formula & symmetry & system & theory & remark & result \\
\hline
KNaTaNbO6 & R3 & 1 + 1 superlattice & BLYP & doubtful & hole mass (harmonic mean over directions) 1.702 m_e \\
Ti2PdPtGeSi & Pmm2 & 1 + 1 superlattice & revTPSS & - & hole mass (harmonic mean over directions) 0.796 m_e \\
In3GaTeSeS2 & #156 & 1/1 superlattice & SCAN & - & hole mass (harmonic mean over directions) 0.279 m_e \\
Sn2SiGeC4 & #156 & 1/1 superlattice & DFT (PBE) & - & hole mass (harmonic mean over directions) 0.395 m_e \\
Mg2ZnCdHg2Te6 & #25 & 1/1 superlattice & r2SCAN meta-GGA & - & hole mass (harmonic mean over directions) 0.229 m_e \\
SiGeN2O & #8 & 2/2 superlattice & RPBE & - & hole mass (harmonic mean over directions) 2.832 m_e \\
Al2SbAs & P-4m2 & 1 + 1 superlattice & DFT (PBE) & - & hole mass (harmonic mean over directions) 0.175 m_e; shear modulus (Hill average) 33.43 GPa; Young's modulus (Hill average) 83.90 GPa \\
NaLaTiSnO6 & P4/mmm & 2 + 2 superlattice & DFT (PBEsol) & doubtful & hole mass (harmonic mean over directions) 1.937 m_e \\
Cd2MgZnTe4 & I-4 & 1 + 1 superlattice & DFT (PBE) & - & hole mass (harmonic mean over directions) 0.233 m_e \\
InAl3As2P2 & #25 & 2/2 superlattice & r2SCAN meta-GGA & - & hole mass (harmonic mean over directions) 0.284 m_e \\
aluminum indium nitride (AlInN2) & #8 & - & r2SCAN meta-GGA & - & hole mass (harmonic mean over directions) 0.439 m_e \\
NaLiTaNbO6 & #146 & 1/1 superlattice & MS2 & - & hole mass (harmonic mean over directions) 2.843 m_e \\
HfZrSiGeO8 & #3 & 2/2 superlattice & r2SCAN meta-GGA & - & hole mass (harmonic mean over directions) 1.523 m_e \\
strontium calcium hydride (SrCaH4) & #123 & 1/1 superlattice & DFT (PBE) & doubtful: the gap is so narrow that the bands may be inverted & hole mass (harmonic mean over directions) 0.307 m_e \\
LiBiSn2O6 & R3 & - & DFT (PBEsol) & - & hole mass (harmonic mean over directions) 1.677 m_e; highest zone-centre vibration of the computed cell 692.9 cm⁻¹ \\
cubic SrTiO3 & - & - & DFT (PBEsol) & doubtful & hole mass (harmonic mean over directions) 1.124 m_e \\
AlAsS2Se2 & #81 & - & DFT-LDA & - & hole mass (harmonic mean over directions) 0.625 m_e \\
In3GaTe2S2 & #156 & - & SCAN & - & hole mass (harmonic mean over directions) 0.343 m_e \\
KTlPb2I6 & Amm2 & 1 + 1 superlattice & r2SCAN meta-GGA & doubtful & hole mass (harmonic mean over directions) 0.718 m_e \\
Na2TaNbO6 & Pmm2 & 1 + 1 superlattice & rSCAN & doubtful & hole mass (harmonic mean over directions) 1.614 m_e \\
SrSeS & #65 & 1/1 superlattice & GLLB-SC & - & hole mass (harmonic mean over directions) 0.973 m_e \\
In2AlGaP2As2 & Pm & 1 + 1 superlattice & RPBE & - & hole mass (harmonic mean over directions) 0.107 m_e \\
Zn2SeS & #156 & 2/2 superlattice & AM05 & - & hole mass (harmonic mean over directions) 0.340 m_e \\
La2Br3Cl3 & #147 & 2/2 superlattice & r2SCAN meta-GGA & doubtful & hole mass (harmonic mean over directions) 2.244 m_e \\